| Crystal | Symmetry | Case | Theory | Remark | Result |
|---|---|---|---|---|---|
| trigonal ordered Ga2.5Al0.5N2P | P3m1, no. 156 | substitutional oxygen impurity at the nitrogen site (O_N) (site 4 of 4), dopant: O, 25% | GGA-PBE | - | DOS near E_F (about ±0.4 eV) 0.125 states/eV per atom |
| tetragonal Sr2CuO4 | I4/mmm, no. 139 | - | PBE+D3(BJ) | doubtful: it includes the strain energy of another functional's geometry | E_form -1.89 eV/atom |
| monoclinic ordered SnGe1.5Si0.5N4 | Pm, no. 6 | neutral tin-site vacancy (V_Sn) (site 2 of 2), supercell of 28 atoms | GGA-PBE | - | calculated E_gap (HOMO-LUMO) 0.000 eV |
| orthorhombic InCr3O4Cl4 | Pmm2, no. 25 | two-dimensional crystal, 1 ML | LDA+U | - | magnetic moment 0.75 μ_B/atom |